{"compound": "MnSnNi6", "space_group": "Fm-3m", "method": "rSCAN", "DOS within ~0.4 eV of EF [states/eV per atom]": 0.659, "DOS spin polarization near EF [%]": -30.65, "maximum local spin moment [Bohr magnetons]": 3.743}
{"compound": "LiMg2Ni3H9", "space_group": "P-3m1", "method": "GGA-PBEsol", "DOS within ~0.4 eV of EF [states/eV per atom]": 0.134, "mixing energy relative to LiNiH3 and MgNiH3 in the Pm-3m structure [meV atom⁻¹]": -21.57}